Calculated properties

| formula | symmetry | theory | bulk modulus K [GPa] |
|---|---|---|---|
| AlCr4Mo | F-43m, no. 216 | HSEsol | 271 |
| MoV3C4 | P4/mmm, no. 123 | GGA-PBEsol | 335 |
| CrV2ZrC4 | R3m, no. 160 | MACE-MPA-0 (machine-learned potential) | 306 |
| GaAg7 | Fmmm, no. 69 | GGA-PBEsol | 116 |